First-principles data

We ran RPBE//rev-vdW-DF2 on the reaction Rh(Cp)* → Rh* + (Cp)* on Rh(111) precovered with 7.9 CO per nm² (1.01 nm² cell) (remark: a lower path may have been missed; DFT didn't follow the whole path) and found that its forward activation barrier from the adsorbed reactant is 2.85 eV and its reverse activation barrier from the separately adsorbed products is 1.17 eV. When the reaction cyclo[CH2CH2CH2CH2CH2CH]* → cyclo[CH2CH2CH2CH2CHCH]* + H* on Ru(0001) is calculated with optB88-vdW//rev-vdW-DF2 (remark: the same calculation in rev-vdW-DF2 missed its lab check), the forward activation barrier from the adsorbed reactant is 0.39 eV. We ran r²SCAN+rVV10//rev-vdW-DF2 on the reaction SiCl2I* → SiCl2* + I* on Si-terminated tetragonal WSi2(112) (remark: the same calculation in rev-vdW-DF2 missed its lab check; the saddle has no imaginary mode on a rigid slab; the surface itself rearranges) and found that its forward activation barrier from the adsorbed reactant is 0.13 eV. We ran optB88-vdW//rev-vdW-DF2 on dissociation of adsorbed CH3N into CH3* and N* on Si-terminated NbSi2(10-12) (remark: the same calculation in rev-vdW-DF2 missed its lab check; the surface itself rearranges) and found that its forward activation barrier from the adsorbed reactant is 1.77 eV. We ran rev-vdW-DF2 on CCHNHC* → CCHNC* + H* on Ni(111) (remark: this method missed its lab check) and found that its forward activation barrier from the adsorbed reactant is 1.45 eV. When HCOO* → CO2* + H* on Mo(321) is calculated with RPBE//rev-vdW-DF2, the forward activation barrier from the adsorbed reactant is 1.21 eV. We ran r²SCAN+rVV10//rev-vdW-DF2 on MoO2(NH2)Br2(ad) → MoO2(NH)Br2(ad) + H(ad) on β-Mo2N(001) (Mo/N-terminated) (remark: the same calculation in rev-vdW-DF2 missed its lab check) and found that its forward activation barrier from the adsorbed reactant is 1.80 eV. When the surface reaction Al(C2H5)2F(a) → Al(C2H5)F(a) + C2H5(a) over Al-terminated TiAl(110) (γ phase) is calculated with rev-vdW-DF2 (remark: this method missed its lab check), the forward activation barrier from the adsorbed reactant is 0.05 eV and the transition-state level on the energy profile, with the gas-phase reactant as zero is -1.54 eV. When the reaction MoOI2* → MoOI* + I* on Si-terminated hexagonal MoSi2(10-11) is calculated with r²SCAN+rVV10//rev-vdW-DF2 (remark: the same calculation in rev-vdW-DF2 missed its lab check; the barrier may be too low, as DFT didn't follow the whole path), the forward activation barrier from the adsorbed reactant is 0.62 eV. When the reaction Co(EtCp)* → Co* + (EtCp)* on Co(0001) is calculated with rev-vdW-DF2 (remark: this method missed its lab check; the saddle has no imaginary mode on a rigid slab), the forward activation barrier from the adsorbed reactant is 0.64 eV. We ran RPBE//rev-vdW-DF2 on the dissociation of adsorbed cyclo[CH(SiI3)CHCHCHCH] into adsorbed Cp and SiI3 on the Si-terminated C49-TiSi2(021) surface (lattice parameters a < c < b) (remark: the reactant is unbound in this method, so this means little) and found that its forward activation barrier from the adsorbed reactant is 1.05 eV. When the reaction cyclo[CH(O)CHCHCHCHCH]* → C6H6* + O* on Ir(111) is calculated with r²SCAN+rVV10//rev-vdW-DF2 (remark: the same calculation in rev-vdW-DF2 missed its lab check), the forward activation barrier from the adsorbed reactant is 1.32 eV. When the reaction Zn(C2H5)(acac)* → Zn(acac)* + C2H5* on Cu(111) (acac: acetylacetonate) is calculated with rev-vdW-DF2 (remark: this method missed its lab check), the forward activation barrier from the adsorbed reactant is 0.29 eV and the transition-state level on the energy profile, with the gas-phase reactant as zero is -0.90 eV. When the reaction Ni(iPr-amd)2* → Ni(CH3CH(CH2)NC(CH3)NCH(CH3)CH3)(iPr-amd)* + H* on Al/Ni-terminated NiAl(110) precovered with 2.4 CH3 per nm² (1.64 nm² cell, iPr-amd: N,N'-diisopropylacetamidinate) is calculated with RPBE//rev-vdW-DF2 (remark: the reactant is unbound in this method, so this means little), the forward activation barrier from the adsorbed reactant is 1.47 eV. We ran r²SCAN+rVV10//rev-vdW-DF2 on the reaction CH3NH* → CH3* + NH* on Si-terminated TiSi(210) (axes b < c < a) (remark: the same calculation in rev-vdW-DF2 missed its lab check) and found that its forward activation barrier from the adsorbed reactant is 1.44 eV. We ran rev-vdW-DF2 on the reaction TiCl3* → TiCl2* + Cl* on Al-terminated Al3Ti(110) (remark: this method missed its lab check) and found that its forward activation barrier from the adsorbed reactant is 0.37 eV. When decomposition of adsorbed IrH(PF3)3 to adsorbed IrH(PF3)2 and adsorbed PF3 on Al/Ir-terminated IrAl(110) is calculated with r²SCAN+rVV10//rev-vdW-DF2 (remark: the same calculation in rev-vdW-DF2 missed its lab check; the barrier may be too low, as DFT didn't follow the whole path), the forward activation barrier from the adsorbed reactant is 1.08 eV. When the reaction CH2N* → HCN* + H* on Si-terminated ZrSi2(021) (axes c < a < b) is calculated with rev-vdW-DF2 (remark: this method missed its lab check), the forward activation barrier from the adsorbed reactant is 1.17 eV. We ran r²SCAN+rVV10//rev-vdW-DF2 on the elementary step SiCl3CH2CHCH2* → SiCl2CH2CHCH2* + Cl* on the Si-terminated (011) surface of MnP-type RhSi (axes b < a < c) (remark: the same calculation in rev-vdW-DF2 missed its lab check) and found that its forward activation barrier from the adsorbed reactant is 1.05 eV and its transition-state level on the energy profile, with the gas-phase reactant as zero is -0.20 eV. We ran r²SCAN+rVV10//rev-vdW-DF2 on the decomposition of a surface-bound C6 chain to 2 CCC adsorbates on aluminum-terminated Al3Ta(110) (chain-C6: a chain of bare carbon atoms) (remark: the same calculation in rev-vdW-DF2 missed its lab check) and found that its forward activation barrier from the adsorbed reactant is 1.10 eV. We ran rev-vdW-DF2 on decomposition of adsorbed SiH3CH2CHCH2 to adsorbed CH2CHCH2 and adsorbed SiH3 on Ni/Si-terminated NiSi(111) (remark: this method missed its lab check; a much lower path may exist) and found that its forward activation barrier from the adsorbed reactant is 1.54 eV and its transition-state level on the energy profile, with the gas-phase reactant as zero is -0.19 eV. When the reaction SiHN(CH3)2* → N(CH3)2* + SiH* on Si-terminated CoSi2(111) is calculated with rev-vdW-DF2 (remark: this method missed its lab check), the forward activation barrier from the adsorbed reactant is 0.45 eV. When the reaction Co(iPr-dad)* → Co* + iPr-dad* on Al/Co-terminated CoAl(110) (iPr-dad: 1,4-diisopropyl-1,4-diazabutadiene) is calculated with optB88-vdW//rev-vdW-DF2 (remark: the same calculation in rev-vdW-DF2 missed its lab check; the program warned about an electronic state; DFT didn't follow the whole path), the forward activation barrier from the adsorbed reactant is 0.84 eV. When the formation of SiClOC(CH3)(CHC(CH3)(O))* and Cl* from SiCl2OC(CH3)(CHC(CH3)(O))* on the IrSi(011) surface terminated by Si atoms (axes chosen so that b < a < c) is calculated with optB88-vdW//rev-vdW-DF2 (remark: the same calculation in rev-vdW-DF2 missed its lab check), the forward activation barrier from the adsorbed reactant is 0.17 eV.